DFT results

At the PBEsol on HSE06 geometries level, Zn on Si's site next to interstitial Co in diamond cubic Si [Fd-3m] (charge -1, spin 1, about C3v symmetry, nucleus: Co with 1 Zn at 2.40 Å and 9 Si at 2.48 to 2.78 Å, part of the defect and with the most spin) (remark: not checked against measurements) shows a quadrupole coupling eQVzz/h of ⁵⁹Co of 17.0 MHz.
At the r2SCAN meta-GGA level, an N vacancy near the interface of pseudomorphic Al0.25Ga0.75N on GaN(0001) (1.0 Å into the Al0.25Ga0.75N from interface 1, the Ga face, (0001), of GaN against Al0.25Ga0.75N) (remark: one site in one model; one charge is only metastable; the same calculation in HSE06 missed its lab check) shows a transition level above valence band of GaN (+3/+2) of -0.06 eV, a transition level above valence band of GaN (+3/+1) of -0.08 eV, a transition level above valence band of GaN (+2/+1) of -0.09 eV, a transition level above valence band of GaN (+1/0) of 2.47 eV and a transition level above valence band of GaN (0/-1) of 2.63 eV.
According to r²SCAN+rVV10, a vacuum-separated HfO2 (211) slab containing 5 cation planes and constructed from the antipolar orthorhombic structure (space group Pbca) (indices w.r.t. 10.0×5.2×5.0 Å cell, O swapped for 2 F on both sides, 4× per side per 89 Å²) (remark: not checked against measurements) has a surface stress along the cell's 7.25 Å edge (positive if tensile) of 3.02 N/m, a surface stress perpendicular to the cell's 7.25 Å edge (positive if tensile) of 1.56 N/m and a magnitude of the shear surface stress along the cell's 7.25 Å edge of 1.06 N/m.
According to HSE06 on r²SCAN geometries, a Ga atom (bonded to 4 O; 3.74 Å from the defect) at interstitial H (charge -1; as H on metal; nearest metals Zn at 1.7 Å, Zn at 1.7 Å, In at 3.2 Å, In at 3.2 Å and Zn at 3.5 Å) in amorphous In-Ga-Zn-O (In:Ga:Zn = 2:1:2) (remark: such values missed their lab check; a learned potential made the glass; usually not the lowest form at this charge) has a quadrupole coupling C_Q of ⁷¹Ga of 18.4 MHz.
According to r²SCAN molecular dynamics, the recoil ejection of O from the surface of fluorinated wurtzite ZnO(0001), with 5.6 bridging F per nm² (kick along the outward normal to the O atom, which has 4 O-Zn bonds to the surface and lies 1.69 Å below the highest atom, 1.08 nm² cell at 0 K, one trajectory after a recoil of 8.959 eV) has a gain in potential energy (at 58.63 fs) of 7.22 eV and a gain in potential energy (at 76.62 fs) of 7.50 eV.
According to LAK on r²SCAN geometries, an O atom (bonded to 1 In and 3 Zn; 1.57 Å from the defect) at an O vacancy (charge +2; the missing O was bonded to 2 In and 2 Zn; nearest metals Zn at 1.7 Å, In at 2.2 Å, In at 2.3 Å, Zn at 2.9 Å and Zn at 3.2 Å) in a-In-Zn-O (cation ratio In:Zn = 1:2) (remark: such values missed their lab check; a learned potential made the glass) has a quadrupole coupling C_Q of ¹⁷O of 1.68 MHz.
At the r²SCAN+rVV10 level, a surface Ti atom (bonded to 5 N, and to O of the adsorbate; 0.3 Å above the adsorbate-free surface's top heavy atom) beside intact adsorbed MoOCl4 on clean TiN(100) (adsorption density 0.86 nm⁻²) (remark: partly dissociated, with a bond stretched by over 18%; may be in another magnetic state) shows a shortest bond length Ti-N of 2.08 Å, a longest bond length Ti-N of 2.40 Å and a bond length Ti-O (to the adsorbate) of 1.75 Å.
At the rev-vdW-DF2 level, the transition state for diffusion of B into the Cu(100) surface (1.7 B atoms/nm², between its most stable site up to 2.15 Å deep and that 2.15 to 4.3 Å deep) (remark: a whole plane shifted sideways, so it may depend on the slab's size) shows a height of B above the clean surface's top atoms of -2.27 Å, a distance from B to the nearest Cu of 1.89 Å and a Bader charge of B of -0.13 e.